crystal  system  method  remark  result
gaseous SiEt(OMe)  name: ethyl(methoxo)silicon  binary-encounter-Bethe (BEB) theory on G0W0 levels//ωB97X-D3(BJ)  this method missed its lab check  maximum total electron-impact ionization cross section 14.6 Å²
gaseous Mo(PF3)  name: (trifluorophosphine)molybdenum  binary-encounter-Bethe (BEB) theory on G0W0 levels//ωB97X-D3(BJ)  not checked against measurements; a ground state's spin is unsure  maximum total electron-impact ionization cross section 13.9 Å²; incident electron energy at maximum ionization cross section 79 eV